Formula  Symmetry  Case  experiment  Functional  Remark  Result
Y3Cu4SiGe3  Imm2  -  -  DFT-PBEsol  -  volume per atom 16.9 Å³ per atom
ZnCdMgSe<sub>2</sub>S  C2  -  -  DFT (LDA)  -  volume per atom 23.9 Å³ per atom
Zn<sub>4</sub>BeS<sub>5</sub>  R3m  -  -  DFT-PBEsol  -  conduction-band effective mass 0.20 m0
Zn<sub>2</sub>NiRh<sub>4</sub>Hf  P4/mmm  Ga at the Zn position (14-fold site), 1/8 substitution  -  DFT-PBEsol  -  N(E) within ~0.4 eV of E<sub>F</sub> 0.712 states/eV per atom; spin polarization ratio near the Fermi energy -29.64 %; M<sub>tot</sub> per cell 7.056 μ_B; maximum atom-resolved spin moment 0.846 μ_B
ZnHg<sub>3</sub>Cd<sub>4</sub>S<sub>8</sub>  Pm  neutral vacancy on the S sublattice (site 7 of 8), periodic cell with 32 atoms  -  DFT-r2SCAN  -  average nearest-neighbor outward relaxation at the defect site -0.284 Å; largest atomic shift in the host crystal 0.660 Å
SnLaMg  P4/nmm  -  -  DFT-r2SCAN  -  lattice parameter a 4.654 Å; length of lattice vector c 7.890 Å
Na<sub>2</sub>MgSiSe<sub>4</sub>  Fmm2  -  -  mTASK  -  theoretical energy gap 3.81 eV
Mn2Fe5Co  R3m  -  -  vdW-DF3-opt2  -  N(E) within ~0.4 eV of E<sub>F</sub> 1.584 states/eV per atom
Al<sub>3</sub>InB<sub>2</sub>As<sub>6</sub>  P1  Ga at the Al position (site 2 of 3), 1/6 substitution  -  DFT (LDA)  doubtful: it includes the strain energy of another functional's geometry  substitutional energy 0.33 eV
AlPtCa  Pbcm  -  -  r²SCAN+SOC  doubtful: it includes the strain energy of another functional's geometry  heat of formation -1.00 eV atom⁻¹
SnBaO<sub>3</sub>  Imma  -  SnBaO3 (phase not stated): band gap = 2.99 eV (single crystal, 297 K, indirect, undoped, extrapolated absorption edge, optical absorption)  RS-DDH+SOC  -  theoretical largest energy gap near the Fermi level 3.228 eV; theoretical occupied-unoccupied gap 3.228 eV
AlNiScN  P4/nmm  (100) face, thickness t = 9.9 Å  -  DFT-PBEsol  -  surface energy per unit area 1.73 J/m2
NbCu<sub>3</sub>S<sub>3</sub>Se  R3m  neutral vacancy on the S sublattice, periodic cell with 32 atoms  -  DD-r²SCANH  -  theoretical largest energy gap near the Fermi level 2.243 eV; theoretical occupied-unoccupied gap 2.243 eV
InHgCuTe<sub>3</sub>  Cm  neutral Cu self-interstitial, 36-atom supercell, elemental reference states  -  DFT-PBEsol  doubtful  energy of formation 1.05 eV
Zn<sub>7</sub>Mg<sub>5</sub>Ge<sub>6</sub>O<sub>24</sub>  P1  -  -  SevenNet-l3i5 (machine-learned potential)  -  VRH shear modulus G 29.54 GPa; VRH-averaged elastic modulus E 81.00 GPa; ω<sub>max</sub>(Γ) of the simulation cell 757.0 1/cm; energy relative to the composition-weighted average of Zn<sub>2</sub>GeO<sub>4</sub> and Mg<sub>2</sub>GeO<sub>4</sub> in their R-3 forms -2.157 meV/atom; Poisson's ratio from the Hill-averaged bulk and shear moduli 0.371; aggregate compressional wave velocity V<sub>P</sub> 6.006 km/s
Hf<sub>2</sub>C  R-3m  (11-20) face, thickness t = 8.1 Å  -  mBEEF  doubtful: the average over energy may be far from the value at the Fermi level itself, and can even change the other way  N(E) within ~0.2 eV of E<sub>F</sub> 0.673 states/eV per atom
CoRuMnSi  F-43m  neutral vacancy on the Co sublattice, periodic cell with 32 atoms  -  mBEEF  doubtful  N(E) within ~0.4 eV of E<sub>F</sub> 0.504 states/eV per atom; spin polarization ratio near the Fermi energy 67.97 %; M<sub>tot</sub> per cell 29.65 μ_B; maximum atom-resolved spin moment 3.394 μ_B
In<sub>2</sub>ScKBr<sub>6</sub>  R3  Pb at the In position (site 2 of 2), 1/6 substitution  -  AM05  -  substitutional energy 1.24 eV
Ni7Ge  P-6m2  Co substituting for Ni (site 1 of 3), 7.14% Co  -  DFT-r2SCAN  -  N(E) within ~0.4 eV of E<sub>F</sub> 1.025 states/eV per atom; spin polarization ratio near the Fermi energy -62.11 %; M<sub>tot</sub> per cell 9.092 μ_B; maximum atom-resolved spin moment 2.118 μ_B
In<sub>3</sub>NiRh<sub>2</sub>Y<sub>3</sub>  P-62m  -  -  DFT-PBEsol  -  bulk elastic modulus 105 GPa
Sc3ZnAl2  P4/mmm  Ga substituting for Zn, 1 in 4  -  r²SCAN+D3(BJ)-ATM+SOC  -  N(E) within ~0.4 eV of E<sub>F</sub> 0.491 states/eV per atom
Bi<sub>2</sub>TiHf<sub>3</sub>P<sub>2</sub>  P3m1  -  -  DFT-HSE06  -  elastic constant C<sub>33</sub> 204.6 GPa; elastic constant C<sub>44</sub> 107.1 GPa; Poisson's ratio from the Hill-averaged bulk and shear moduli 0.254
Zn<sub>2</sub>V<sub>3</sub>N  P4<sub>1</sub>32  -  -  r²SCAN+rVV10  -  volume per atom 11.5 Å³ per atom
Tl<sub>3</sub>Lu<sub>5</sub>  P6<sub>3</sub>/mcm  neutral vacancy on the Lu sublattice (8-fold site), thallium-rich, 32 atoms/cell  -  DFT-PBEsol  -  energy of formation 1.77 eV
SnMnAg<sub>2</sub>S<sub>4</sub>  I-4  Al at the Sn position, 1/4 substitution  -  PBEsol+DMFT  -  largest screened d-shell local moment in the paramagnetic phase 4.686 μ_B; largest instantaneous d-shell magnetic moment 4.723 μ_B
Al<sub>2</sub>InN<sub>3</sub>  Cc  neutral vacancy on the N sublattice (site 1 of 3), 36-atom supercell, elemental reference states  -  r²SCAN+D4  -  energy of formation 3.98 eV
Cu2MnGeS4  I-42m  Hg substituting for Cu, 1 in 8  -  r²SCAN+rVV10  -  M<sub>tot</sub> per cell 19.02 μ_B; maximum atom-resolved spin moment 4.231 μ_B
ZrY<sub>2</sub>CaP<sub>4</sub>  P2/m  -  -  AM05  -  N(E) within ~0.4 eV of E<sub>F</sub> 0.178 states/eV per atom
Ag<sub>5</sub>Te<sub>2</sub>Se  C2/c  -  -  WC  doubtful: it includes the strain energy of another functional's geometry  heat of formation 0.11 eV atom⁻¹
Ba2Hf3O8  C2/m  (110) surface, 5.7 Å film  -  AM05  -  ionization potential 4.55 eV
AlIn<sub>4</sub>P<sub>4</sub>Sb  Cm  -  -  PBE0  -  theoretical largest energy gap near the Fermi level 0.632 eV; theoretical occupied-unoccupied gap 0.632 eV
Ti3Ir2PdZnIn2  Amm2  -  -  DFT-HSE06  -  N(E) within ~0.4 eV of E<sub>F</sub> 0.357 states/eV per atom